Simulation summary

SiO2 glass, reaction Si-O + HCl → Si-Cl + H-O of one molecule with one Si-O bond, pre-reaction complex at a representative 1.62 Å Si–O bond, attacked Si coordinated by 4 O, leaving O by 2 Si at 142° to that bond by r2SCAN+rVV10 (remark: a learned potential made the glass) → Si···O separation of the attacked centre and the leaving atom 1.61 angstrom, separation between the Si under attack and the incoming molecule's Cl 3.85 angstrom, internuclear distance r from the transferred H to the Cl of the attacking molecule 1.29 angstrom, d(O_leaving–H_transferred) 2.82 angstrom